{"compound": "Cs2PdHgI6", "space_group": "I4/mmm", "method": "SevenNet-0 (machine-learned potential)", "formation energy per atom [eV/atom]": -0.93}
{"compound": "calcium magnesium disilicate (CaMgSi2O6)", "space_group": "No. 148", "method": "PBEsol", "formation energy per atom [eV/atom]": -2.89, "observed": "CaMgSi2O6 (diopside, C2/c): formation enthalpy = -3206.2 kJ/mol, or -3.323 eV/atom (298 K)"}
{"compound": "Sr5P3O12", "space_group": "No. 2", "method": "SevenNet-0 (machine-learned potential)", "formation energy per atom [eV/atom]": -2.33}
{"compound": "NbSeSBr2", "space_group": "No. 8", "method": "PBE+D3(BJ)", "formation energy per atom [eV/atom]": -0.95}
{"compound": "Au8Pb3Ge", "space_group": "No. 115", "method": "SevenNet-l3i5 (machine-learned potential)", "formation energy per atom [eV/atom]": -0.02}
{"compound": "ZrTiSi2", "space_group": "No. 31", "method": "PET-MAD-S 1.6 (machine-learned potential)", "formation energy per atom [eV/atom]": -0.88}
{"compound": "Ge5C3", "space_group": "P-43m", "method": "PBEsol", "formation energy per atom [eV/atom]": 0.62}
{"compound": "Ta3NbSe8", "space_group": "No. 187", "method": "LDA", "remark": "doubtful: it includes the strain energy of another functional's geometry", "formation energy per atom [eV/atom]": -0.84}
{"compound": "Sc2InN3", "space_group": "No. 11", "method": "PET-MAD-S 1.6+D3(BJ) (machine-learned potential)", "formation energy per atom [eV/atom]": -1.54}
{"compound": "romarchite (stannous oxide)", "system": "atomically thin sheet, 1 monolayer", "method": "LDA", "remark": "doubtful: it includes the strain energy of another functional's geometry", "formation energy per atom [eV/atom]": -1.38}
{"compound": "SnGe3Si8", "space_group": "No. 8", "method": "LDA", "remark": "doubtful: it includes the strain energy of another functional's geometry", "formation energy per atom [eV/atom]": 0.07}
{"compound": "Hf2O2STe", "space_group": "P21", "method": "PBEsol", "remark": "doubtful: it includes the strain energy of another functional's geometry", "formation energy per atom [eV/atom]": -2.29}
{"compound": "In3Ga3S2Se4", "space_group": "No. 8", "method": "PET-OMat-S (machine-learned potential)", "remark": "doubtful: it includes the strain energy of another functional's geometry", "formation energy per atom [eV/atom]": -0.52}
{"compound": "Sn4Se7S", "space_group": "No. 160", "method": "PET-OMAD-S (machine-learned potential)", "formation energy per atom [eV/atom]": -0.36}
{"compound": "zinc-blende CuCl", "space_group": "F-43m", "method": "r2SCAN", "formation energy per atom [eV/atom]": -0.55, "observed": "formation enthalpy = -137.2 kJ/mol (nantokite, 298 K)"}
{"compound": "ScInN2", "space_group": "R-3m", "method": "PBEsol", "remark": "doubtful: it includes the strain energy of another functional's geometry", "formation energy per atom [eV/atom]": -0.94}
{"compound": "YSc3AlN5", "space_group": "No. 8", "method": "PBEsol", "formation energy per atom [eV/atom]": -1.77}
{"compound": "GeBi2Te4", "space_group": "No. 160", "method": "r2SCAN", "remark": "doubtful: it includes the strain energy of another functional's geometry", "formation energy per atom [eV/atom]": -0.17, "observed": "GeBi2Te4 (R-3m): formation enthalpy = -114 kJ/mol"}
{"compound": "dipotassium peroxide (KO)", "space_group": "No. 189", "method": "SevenNet-l3i5 (machine-learned potential)", "formation energy per atom [eV/atom]": -1.05, "observed": "K2O2 (Cmce): formation enthalpy = -494.1 kJ/mol (298.15 K)"}
{"compound": "W5S6Se4", "space_group": "No. 8", "method": "LDA", "remark": "doubtful: it includes the strain energy of another functional's geometry", "formation energy per atom [eV/atom]": -0.85}
{"compound": "CsK3Cl4", "space_group": "No. 166", "method": "WC", "remark": "doubtful: it includes the strain energy of another functional's geometry", "formation energy per atom [eV/atom]": -2.14}
{"compound": "PtCdPb", "space_group": "No. 216", "method": "PBEsol", "formation energy per atom [eV/atom]": -0.20}
{"compound": "PdNiSi2", "space_group": "No. 31", "method": "r2SCAN", "formation energy per atom [eV/atom]": -0.44}
{"compound": "Sc8InGaAl2N12", "space_group": "No. 2", "method": "LDA", "remark": "doubtful: it includes the strain energy of another functional's geometry", "formation energy per atom [eV/atom]": -1.78}
{"compound": "Mg2Pt3O8", "space_group": "No. 166", "method": "MACE-MPA-0+D3(BJ) (machine-learned potential)", "formation energy per atom [eV/atom]": -1.35}
{"compound": "Zr4TiCN4", "space_group": "No. 71", "method": "PBEsol", "formation energy per atom [eV/atom]": -1.74}
{"compound": "Ti7CrCN3", "space_group": "No. 5", "method": "PBE", "remark": "doubtful: it includes the strain energy of another functional's geometry", "formation energy per atom [eV/atom]": -1.01}
{"compound": "Sc2Y", "space_group": "No. 166", "method": "PET-OMAD-S (machine-learned potential)", "formation energy per atom [eV/atom]": 0.04}
{"compound": "Al3InSb2As2", "space_group": "No. 35", "method": "PBE", "formation energy per atom [eV/atom]": -0.25}
{"compound": "BaTiO3", "space_group": "Pm-3m", "method": "r2SCAN", "formation energy per atom [eV/atom]": -3.44, "observed": "BaTiO3 (P4mm): formation enthalpy = -1659.8 kJ/mol, or -3.4405 eV/atom (298 K)"}
{"compound": "YbBiSb", "space_group": "Amm2", "method": "MACE-MPA-0 (machine-learned potential)", "formation energy per atom [eV/atom]": -0.60}
{"compound": "Zn3S2Te", "space_group": "No. 146", "method": "PBEsol", "formation energy per atom [eV/atom]": -0.63}